First-principles data

tetragonal In₂BAs₂Sb [I4̄m2, #119]
functional: revPBE+D3(BJ)
density of states N(E) averaged over approximately EF ± 0.2 eV: 0.200 states/eV per atom